Relaxed structures from a DFT study of the gas-phase oxidative addition Rh(hfac)(CO)2 + HI → RhH(hfac)I(CO)2; hfac: hexafluoroacetylacetonate

They can include metastable forms and fragments. Learned potentials proposed many of the starting structures.

A free molecule (7 C, 6 F, 2 H, 1 I, 4 O and 1 Rh atoms, singlet), relaxed in ωB97X-D3(BJ):
21
pbc="F F F"
Rh -1.735 0.769 0.52
C -2.082 1.732 -1.153
O -2.319 2.264 -2.118
C -2.32 2.126 1.686
O -2.681 2.939 2.383
H -3.178 0.279 0.515
I -1.506 -0.631 2.69
O 0.366 1.33 0.606
C 1.28 0.527 0.325
C 1.181 -0.755 -0.253
H 2.096 -1.317 -0.419
C -0.021 -1.316 -0.676
O -1.202 -0.874 -0.584
C 0.016 -2.68 -1.405
F -0.74 -3.572 -0.754
F 1.256 -3.18 -1.506
F -0.474 -2.541 -2.649
C 2.693 1.085 0.631
F 2.752 1.537 1.889
F 2.958 2.11 -0.198
F 3.66 0.168 0.472
